{"compound": "4H-SiC", "space_group": "P63mc", "system": "Mo on Si's site, 4H polytype, charge -1, spin 3/2, on the quasi-cubic site of Si, about Cs symmetry, nucleus: Si with 4 C at 1.85 to 1.92 Å, 3.12 Å from the atom with the most spin", "method": "PBEsol on HSE06 geometries", "remark": "the isotropic part lacks core polarization", "isotropic HFCC of ²⁹Si [MHz]": -17.2, "²⁹Si anisotropic HFCC A_aniso (A∥ = A_iso + 2A_aniso) [MHz]": -0.72}
{"compound": "Si", "system": "Oᵢ-Te(Si) associate, charge +1, spin 1/2, about Cs symmetry, nucleus: Si with 4 Si at 2.35 to 2.36 Å, 3.63 Å from the atom with the most spin, mean of 2 alike", "method": "DD-PBE0 on HSE06 geometries", "remark": "probably depends on the cell's size; rough, as it's sensitive to the k-mesh; the isotropic part lacks core polarization", "isotropic HFCC of ²⁹Si [MHz]": -14.4, "²⁹Si anisotropic HFCC A_aniso (A∥ = A_iso + 2A_aniso) [MHz]": -0.53}
{"compound": "β-Si₃N₄", "system": "Hf(Si)-C(Si) associate, charge -3, spin 1/2, about C1 symmetry, nucleus: Si with 4 N at 1.69 to 1.75 Å, 4.06 Å from the atom with the most spin", "method": "DFT-HSE06", "remark": "the isotropic part lacks core polarization", "isotropic HFCC of ²⁹Si [MHz]": -20.9, "²⁹Si anisotropic HFCC A_aniso (A∥ = A_iso + 2A_aniso) [MHz]": -1.31}